A neutral In-on-Sc antisite defect (site 1 of 3) in Sc<sub>2</sub>InN<sub>3</sub> (P2/m) (24-atom cell, μ<sub>i</sub> = μ<sub>i</sub>(pure element)) was studied in DFT-PBEsol, where its defect formation energy equals 4.43 eV.
Within r2SCAN+SOC, Ga substituting for Sn (6-fold site) in YV6Sn6 (P6/mmm) (1 in 18) is found to have a density of states within about 0.4 eV of the Fermi level of 0.583 states/eV per atom.
Ge replacing Ga (site 1 of 3) in Y<sub>2</sub>AuZn<sub>3</sub>Ga<sub>4</sub> (C222) (on 1 of 12 sublattice sites) was studied in DFT-r2SCAN, where its lattice constant a equals 5.880 Å, its lattice constant b equals 5.883 Å, its lattice constant c equals 10.61 Å, its mean distance from the doped site to its 4 nearest neighbours equals 2.546 Å and its change in volume per atom equals 0.265 %.
The (110) surface of TiSnS2Se2 (Imm2) (10.2 Å film) was studied in PET-OMat-S (machine-learned potential), where its surface energy equals 0.21 J/m2.
Within OFR2, In replacing Sn in Heusler ZrRu<sub>2</sub>Sn (on 1 of 8 sublattice sites) (remark: doubtful: it includes the strain energy of another functional's geometry) is found to have a substitution energy of 0.46 eV.
A neutral missing Ag atom in K<sub>4</sub>Ag<sub>2</sub>SbBi (Amm2) (32-atom supercell) was studied in optB88-vdW, where its calculated widest gap near the Fermi level equals 0.643 eV and its calculated gap between filled and empty levels equals 0.000 eV.
Ga substituting for Al in HfTiAl4 (F-43m) (1 in 32) was studied in DFT-r2SCAN, where its density of states within about 0.4 eV of the Fermi level equals 0.370 states/eV per atom.
Within r2SCAN+D4, Ag substituting for Hg (next to 2 Se and 2 Te) in Hg4SSe2Te (Pmm2) (1 in 16) is found to have a calculated gap between filled and empty levels of 0.000 eV.
Within MACE-MPA-0 (machine-learned potential), Pb replacing P (4-fold site) in MgP<sub>4</sub> (P-1) (on 1 of 24 sublattice sites) is found to have a substitution energy of 1.56 eV.
Bi substituting for Mo (11-fold site) in MoAl4 (Cm) (1 in 6) was studied in DFT-r2SCAN, where its density of states within about 0.4 eV of the Fermi level equals 0.299 states/eV per atom.
Within DFT-r2SCAN, Mg replacing Cu in Cu<sub>2</sub>ZnGeTe<sub>4</sub> (I-42m) (on 1 of 8 sublattice sites) is found to have a lattice constant a of 6.088 Å, a lattice constant c of 12.05 Å, a mean distance from the doped site to its 4 nearest neighbours of 2.758 Å and a change in volume per atom of 2.604 %.
B replacing C (next to 2 W) in YWC<sub>2</sub> (Pnma) (on 1 of 16 sublattice sites) was studied in DFT-PBEsol, where its substitution energy equals 0.49 eV.
Within DFT-r2SCAN, Mg2Sc2Au2AgZn (P-4m2) is found to have a lattice constant a of 4.694 Å and a lattice constant c of 6.613 Å.
Within BEEF-vdW, Ti4Fe3Pd (P4/mmm) is found to have a density of states within about 0.4 eV of the Fermi level of 0.863 states/eV per atom, a spin polarisation near the Fermi level of 20.61 % and a largest spin moment on one atom of 0.659 μB.
Within r2SCAN+SOC, the LaRh<sub>4</sub>In<sub>6</sub>(001) surface (I-42m) (thickness t = 14.9 Å) is found to have a work function of 4.15 eV.
Within DFT-r2SCAN, a (110)-oriented film of ZrO<sub>2</sub> (slab thickness of about 7 Å) is found to have a calculated smallest direct gap of 4.259 eV.
A (101)-oriented film of V<sub>6</sub>Ga<sub>2</sub>C (ca. 9 Å thick, in the ordered crystal's own setting) was studied in DFT-PBEsol (remark: doubtful: the average over energy may be far from the value at the Fermi level itself, and can even change the other way), where its density of states within about 0.2 eV of the Fermi level equals 0.842 states/eV per atom.
Within DFT-HSE06, BaMg<sub>5</sub>Al<sub>2</sub> (Immm) is found to have a density of states within about 0.4 eV of the Fermi level of 0.356 states/eV per atom.
Au replacing Cd (site 1 of 2) in Cd<sub>2</sub>Zn<sub>5</sub>S<sub>7</sub> (Cm) (on 1 of 4 sublattice sites) was studied in EV93, where its calculated widest gap near the Fermi level equals 1.968 eV and its calculated gap between filled and empty levels equals 0.000 eV.
Sb replacing Se (next to 2 Bi, 1 La and 3 Li) in Li<sub>2</sub>LaBiSe<sub>4</sub> (P2/m) (on 1 of 16 sublattice sites) was studied in HSE12 (remark: doubtful), where its net spin moment of the cell equals 0.500 μB and its largest spin moment on one atom equals 0.134 μB.
ZrPdSi (P31m) was studied in DFT-PBEsol, where its density of states within about 0.4 eV of the Fermi level equals 0.496 states/eV per atom.
Within DFT-HSE06, the (010) surface of Sr2ZrSnO6 (P21/c) (8.7 Å film) is found to have a mean distance to the nearest neighbour of 2.100 Å, a distance between the film's outermost nuclei of 7.684 Å and a shortest distance between two atoms of 1.911 Å.
the MgCN<sub>2</sub>(110) surface (I-42d) (thickness t = 6.3 Å) was studied in DFT-r2SCAN, where its ionization energy equals 6.73 eV.
Within r2SCAN+SOC, Zr<sub>8</sub>Zn<sub>7</sub>Cu (Cmmm) (intermediate pair configuration) (remark: doubtful) is found to have an interaction energy of the pair (negative for attraction) of 0.085 eV.